Computed values

We ran r²SCAN with HSE06 band edges on ScPd$_{3}$/ZnTe(001) (remark: this method failed its lab check) and found that its n-type Schottky barrier height is 0.79 eV and its p-type Schottky barrier height is 1.16 eV. When a cubic ScAl$_{3}$(100)/orthorhombic SiSe$_{2}$(110) Schottky contact is calculated with r²SCAN+rVV10 with HSE06 band edges (remark: this method failed a lab check: a barrier's change between two metals on one substrate), the n-type Schottky barrier height is 0.19 eV and the p-type Schottky barrier height is 2.46 eV.